[r2SCAN meta-GGA] CaGeTe₂ (R-3m): bulk elastic modulus = 45 GPa